Computed values

harmonic transition-state theory on r2SCAN+rVV10//rev-vdW-DF2 predicts that the reaction CHC* → CH* + C* on Mo(110) (remark: the same calculation in rev-vdW-DF2 missed its lab check on barriers) has a log10 of the forward rate coefficient in s⁻¹ at 200 °C of -0.3, a log10 of the forward rate coefficient in s⁻¹ at 300 °C of 2.1, a log10 of the forward rate coefficient in s⁻¹ at 400 °C of 3.8 and a log₁₀(k_−1/s⁻¹), reverse step, per site with θ = 1 for each reacting adsorbate, T = 300 °C of 0.6.
harmonic transition-state theory on rev-vdW-DF2 gives CHCHCHC* → CCHCHC* + H* on Ru(101̄1) (remark: this method missed its lab check on barriers) a log10 of the forward rate coefficient in s⁻¹ at 200 °C of 9.6, a log10 of the forward rate coefficient in s⁻¹ at 300 °C of 10.3, a log10 of the forward rate coefficient in s⁻¹ at 400 °C of 10.8 and a log₁₀(k_−1/s⁻¹), reverse step, per site with θ = 1 for each reacting adsorbate, T = 300 °C of 5.7.